We ran r2SCAN+rVV10 on a top Mn atom (originally bonded to 5 Cl) carrying 1 acnac (the surface has 1 Cl fewer; acnac = 4-iminopent-2-en-2-olate) on MnCl2(10-14) (1.58 nm² cell) and found that its q_Bader(Mn) is 1.46 e, its total ligand charge from Bader analysis is -0.68 e, its outward movement of the Mn atom is 0.42 Å, its smallest bond length linking the manganese atom to the surface is 2.50 Å and its number of remaining Mn–surface bonds is 4.